compound  space group  system  functional  calculated band gap [eV]
Y$_{3}$C$_{2}$  No. 12  -  HISS  0.0
AgBGeO4  I-4  -  GW (G0W0 from PBEsol)  3.9
Ag$_{2}$AuSn$_{2}$  No. 156  under 3 GPa pressure  PBEsol  0.0
RhAuNi$_{2}$Ge$_{2}$  No. 99  -  PBEsol  0.0